Calculated properties

We ran rVV10 on the neutral Se vacancy (site 2 of 5) in trigonal ZrTi4Se10 (P-3m1) (45-atom host supercell, chemical potentials taken from the elemental phases) and found that its energy of formation is 2.00 eV.
We ran r²SCAN on Co substituting for Si (site 1 of 3) in Ta5Si3 (Fmmm) (1 in 12) and found that its electronic density of states near the Fermi level (within about 0.4 eV) is 0.389 states/eV per atom.
When orthorhombic Hg2Sn4TeSSe4 (Cmmm) is calculated with r²SCAN, the ΔE_f is -0.29 eV per atom.
When Ge substituting for Al (next to 6 Al and 6 Nb) in tetragonal Nb3Al5 (P4/mmm) (1 in every 20 substituted) is calculated with r²SCAN, the a-axis length is 3.960 Å, the lattice parameter c is 8.277 Å, the mean dopant–neighbour distance over the 12 closest atoms is 2.849 Å and the change in average atomic volume is -0.157 %.
When Ir substituting for Pt in A15 Mo3Pt (Pm-3n) (25% Ir) is calculated with WC (remark: doubtful), the electronic density of states near the Fermi level (within about 0.4 eV) is 1.040 states/eV per atom.
When the (11-20) surface plane of hexagonal Zr4SnPN2 (P-6m2) (6.7 Å thick film) is calculated with r²SCAN, the specific surface energy is 1.74 J/m².
We ran MACE-MPA-0 (machine-learned potential) on the (10-10) surface plane of trigonal PdAuIn2 (P-3m1) (7.3 Å thick film) and found that its specific surface energy is 0.57 J/m².
When a free-standing 2D crystal of monoclinic CaMnCl4 (P2/m) (1-layer) is calculated with BEEF-vdW, the electron affinity χ is 4.61 eV.
When a free-standing 2D crystal of orthorhombic TaCoTe5 (Cmcm) (1-layer) is calculated with r²SCAN+rVV10, the work function is 5.06 eV.
When Cd substituting for Rh (site 2 of 2) in orthorhombic NbRh (Pmma) (Cd doping level: 16.7%) is calculated with MN15-L, the electronic density of states near the Fermi level (within about 0.4 eV) is 0.779 states/eV per atom.
When the (11-20) surface plane of trigonal Zr4CN3 (P-3m1) (8.0 Å thick film) is calculated with HSE12 (remark: doubtful: it includes the strain energy of another functional's geometry), the specific surface energy is 2.82 J/m².
We ran r²SCAN+rVV10 on a free-standing 2D crystal of trigonal SiTe (P-3m1) (1-layer) and found that its cleavage energy is 0.29 J/m².